First-principles data

[r2SCAN] open-framework Si (Si24), +0.8% uniaxial strain along [001]: electron band mass = 0.29 m0; vs experiment: unstrained Si (phase not stated): electron mass 0.19 m_e (smallest effective mass)
[OFR2] tetragonal SbOBr (space group P4/nmm, #129), +1.5% biaxial strain in the (001) plane: electron band mass = 0.35 m0
[r2SCAN+D4] hexagonal SiO2 (space group P6322, #182), -2.4% uniaxial strain along [0001]: electron band mass = 0.57 m0; vs experiment: SiO2 (amorphous): electron mass 0.5 m_e (film, tunnelling effective mass, thermally grown thin oxide, Fowler-Nordheim tunnelling)
[TPSS] BaPbHgO2Cl2 (space group Cm): electron band mass = 0.85 m0
[PBEsol] orthorhombic NiNa2O2 (space group Immm, #71), -1.5% biaxial strain in the (100) plane: electron band mass = 1.17 m0
[rev-vdW-DF2] monoclinic AuCl3 (space group P21/c, #14), +1% biaxial strain in the (001) plane, other dimensions held: electron band mass = 1.86 m0
[r2SCAN] triclinic InTeO3H (space group P-1, #2): electron band mass = 0.49 m0
[BLYP+D3(BJ)] cubic SnSrO3 (space group Pm-3m, #221), +1.5% biaxial strain in the (111) plane (remark: doubtful: the gap is so narrow that the bands may be inverted): electron band mass = 0.12 m0
[r2SCAN] monoclinic ZnAg2SiO4 (space group Pc, #7), -0.8% biaxial strain in the (001) plane: electron band mass = 0.34 m0
[r2SCAN] monoclinic KH3NBr (space group P21, #4): electron band mass = 0.47 m0
[AM05] orthorhombic BiSCl (space group Pnma, #62), on the lattice of BiSBr: electron band mass = 0.80 m0
[r2SCAN] wurtzite BP, +2.25% shear strain between [1-100] and [11-20]: electron band mass = 0.31 m0; vs experiment: unstrained BP (zincblende, F-43m): electron mass 0.67 m_e (300 K)